{"compound": "LaCoSeO₆", "space_group": "#149", "system": "at 600 K", "method": "r2SCAN+U", "lattice thermal conductivity [W/(m·K)]": 4.9, "kL (no isotope scattering) [W/(m·K)]": 4.9, "lattice thermal conductivity κL for 100 nm grains [W/(m·K)]": 4.1, "lattice thermal diffusivity [mm²/s]": 1.6, "constant-volume volumetric heat capacity ρc_v [MJ/(m³ K)]": 3.12, "heat-capacity-weighted anharmonic phonon linewidth as a percentage of frequency": 1.9}
{"compound": "LaY3O6", "space_group": "C2", "method": "r2SCAN", "rms vibrational amplitude of O in the a direction at 298 K [Å]": 0.079, "u_rms(O) along b at 298 K [Å]": 0.079, "rms vibrational amplitude of oxygen in the c direction at 298 K [Å]": 0.079}